{"compound": "YNi", "space_group": "P63/mmc", "method": "vdW-DF3-opt2", "density of states within about 0.4 eV of the Fermi energy [states/eV per atom]": 0.674}
{"compound": "PbSnTi6", "space_group": "#200", "system": "superlattice with 1/1 periodicity", "method": "r²SCAN+rVV10", "formation energy [eV/atom]": -0.25}